Computed values

Formula & Symmetry & Theory & Result & measured \\
\hline
(010)-oriented orthorhombic ZnAl$_2$GeN$_4$ surface & #31 & r²SCAN & ionization energy 5.5 eV & - \\
rhombohedral Sb$_2$Te$_2$S & #166 & HSE06 & calculated least direct gap 0.50 eV; calculated band gap with spin-orbit coupling 0.20 eV & - \\
Rh3Sb & Pmmn & r2SCAN, from the Fermi surface & mean plasma frequency 3.77 eV & - \\
stannite Cu2ZnSiTe4 & I-42m & DD-RSH-CAM with spin-orbit coupling & calculated band gap 0.9 eV & band gap = 1.47 eV (stannite, 300 K, direct) \\
orthorhombic Ca$_{14}$CuHgO$_{16}$ & #47 & r2SCAN+U & shear modulus 74 GPa; Young's modulus 182 GPa & - \\
Y6MgNi2 & Immm & r²SCAN & volume 26 Å³ per atom & - \\
(0001)-oriented rhombohedral Sc$_2$MgO surface & #166 & r²SCAN & surface energy 1.2 J/m² & - \\
monoclinic BaBe(PO$_4$)F & #9 & HSE06 & calculated band gap 8.1 eV & - \\
Ag2Ga2TeS3 & C2 & Boltzmann equation in r2SCAN & share of the lattice thermal conductivity that is tunnelling between modes at 300 K by the Boltzmann equation in r2SCAN 18.84 %; ratio of the best direction's lattice thermal conductivity to the worst's at 300 K by the Boltzmann equation in r2SCAN 1.28; lattice thermal conductivity in its worst direction at 300 K by the Boltzmann equation in r2SCAN 0.57 W/(m K); mean width of the phonons, as a share of their frequency, at 300 K by the Boltzmann equation in r2SCAN 4.38 %; mean lattice thermal conductivity at 300 K by the Boltzmann equation in r2SCAN 0.64 W/(m K) & - \\
orthorhombic Sc$_2$PdS & #63 & r2SCAN+rVV10 & volume 18 Å³ per atom & - \\
monoclinic In$_2$F$_3$ & #12 & HSE06 & complexity factor of the electrons in HSE06 1; electron mass in HSE06, in the lightest direction 0.41 mₑ; electron mass in HSE06, in the heaviest direction 0.74 mₑ; least vertical distance from the electrons' band to the next, near its edge, in HSE06 2.23 eV; assured complexity factor of the electrons in HSE06 1; assured density-of-states mass of the electrons in HSE06 0.57 mₑ & - \\
monoclinic AgZnCl$_3$ & #15 & r2SCAN+rVV10 & formation energy -1.1 eV per atom & - \\